Calculated properties

Crystal & Space group & System & Functional & Remark & Result \\
\hline
gas-phase reaction HfMe(OMe)3 → HfMe(OMe)2 + OMe & - & - & ωB97M(2)//PBE0-D3(BJ) & not checked against measurements & enthalpy of bond dissociation at 298 K 513.8 kJ/mol \\
amorphous InGaZnO$_{4}$ quenched at 3 K/ps & - & Ga atom (bonded to 4 O; 2.37 Å from the defect) at interstitial H (charge +1; as a hydroxyl; nearest metals Ga at 2.3 Å, Ga at 2.4 Å, In at 2.6 Å, Ga at 3.0 Å and Ga at 3.0 Å) & HSE06 on r²SCAN geometries & such values missed their lab check; a learned potential made the glass & ⁷¹Ga NMR quadrupolar coupling parameter C_Q -30.2 MHz \\
loss of one H atom from adsorbed N$_{2}$H$_{4}$ to the W(110) surface, leaving NH$_{2}$NH* and H* & - & - & r²SCAN+rVV10//rev-vdW-DF2 & the same calculation in rev-vdW-DF2 missed its lab check & transition-state energy relative to the adsorbed reactant 0.61 eV; energy of the activated complex relative to the reactant in the gas phase -1.43 eV \\
amorphous SiO$_{2}$ film surface with an areal OH density of 4.1/nm² & - & reaction [C2H5O]* + MoF6 → F* + [C2H5O]MoF5 at a full inhibitor layer of ethanol (bound by EtOH + OH* → C2H5O* + H2O; 3.4 per nm²), in-plane cell area 1.45 nm² & rev-vdW-DF2//r²SCAN+rVV10 & not checked against measurements; one patch of a glass that a learned potential made; the slab has a lower form & transition-state energy referenced to the reactants at infinite separation 0.60 eV; E$_{TS}$ − E$_{IS}$, with the adsorbed state as initial state (IS) 0.90 eV; ΔE$_{r}$ for forming the adsorbed products from the non-interacting reactants -0.97 eV; reaction energy between isolated reactants and isolated products -0.46 eV \\
the reaction Ni(iPr-amd)2* → Ni(CH3CH(CH2)NC(CH3)NCH(CH3)CH3)(iPr-amd)* + H* on Al/Ni-terminated NiAl(110) precovered with 7.3 CH3 per nm² & - & 1.64 nm² cell, iPr-amd: N,N'-diisopropylacetamidinate & r²SCAN+rVV10//rev-vdW-DF2 & the same calculation in rev-vdW-DF2 missed its lab check on clean surfaces' barriers; the clean surface was searched harder than the layer; it binds differently on the clean surface & transition-state destabilisation relative to the clean surface, both energies referenced to the gas (positive = less stable) 2.04 eV \\
Si$_{2}$CN$_{4}$ & No. 41 & H$_\text{N}$, lattice site of multiplicity 8 and Wyckoff letter b, bonded to 1 C, bond lengths averaging 1.21 Å & r²SCAN with HSE06 band edges & the host's gap may be too narrow & (0/2+) charge transition level above the VBM 1.11 eV; (0/2+) charge transition level below the CBM 4.66 eV \\
the reaction NHN* → NH* + N* on Ni(111) & - & - & harmonic transition-state theory on RPBE//rev-vdW-DF2 & - & log10 of the forward rate constant in s⁻¹ at 200 °C 2.7; log10 of the forward rate constant in s⁻¹ at 300 °C 4.3; log10 of the forward rate constant in s⁻¹ at 400 °C 5.4; 300 °C reverse rate constant per site at unit coverages, log10(k/s⁻¹) -4.2 \\
Si(111), with one Cl on each top Si atom & - & etch step (*Si)SiCl3 + *Si-Cl → *Si-*Si + SiCl4(g), where the two that stay were already bonded before the step (SiCl4 leaving, with a neighbour's Cl; once the site has reacted with 2 HCl), 1.15 nm² cell & HSE06-D3(BJ)//r²SCAN+rVV10 with a ωB97M-V cluster correction & r2SCAN+rVV10 missed its lab check on desorption; a better way to the gas may need less; includes the strain of a crowded layer & product desorption energy 0.69 eV \\
gaseous InMe2Br & - & name: bromodimethylindium & binary-encounter-Bethe (BEB) theory on Hartree-Fock orbitals with an ωB97M-V threshold & not checked against measurements & σ$_{ion}$ (total, electron impact, 10 eV) 0.0775 Å²; σ$_{ion}$ (total, electron impact, 12 eV) 0.887 Å²; σ$_{ion}$ (total, electron impact, 15 eV) 2.59 Å²; σ$_{ion}$ (total, electron impact, 20 eV) 5.94 Å²; σ$_{ion}$ (total, electron impact, 30 eV) 10.1 Å²; σ$_{ion}$ (total, electron impact, 50 eV) 13.4 Å² \\
loss of one H atom from adsorbed CH$_{3}$CH$_{2}$I to the Mo(110) surface, leaving CH$_{2}$CH$_{2}$I* and H*, at a CH$_{2}$CHCH$_{2}$ precoverage of 2.7 per nm² & - & slab cell with a surface area of 1.12 nm² & RPBE//rev-vdW-DF2 & not checked against measurements & surface reaction energy ΔE, each adsorbate in its own cell 0.19 eV \\
an isolated pair of neutral O and Hf atoms & - & lowest electronic state found, head-on collision, by centre-of-mass energy & scalar-relativistic CCSD(T) & not checked against measurements; lacks spin-orbit coupling, which matters here & r$_{min}$(E = 1 eV) 1.301 Å; r$_{min}$(E = 3 eV) 1.271 Å; r$_{min}$(E = 10 eV) 1.192 Å; r$_{min}$(E = 30 eV) 1.058 Å; r$_{min}$(E = 100 eV) 0.859 Å \\
CuAl2 & I4/mcm & Mo on Cu's site & PBEsol + defect scattering theory & not checked against measurements & Δρ$_{0}$,avg/c in the dilute limit 17.1 μΩ cm per at.% \\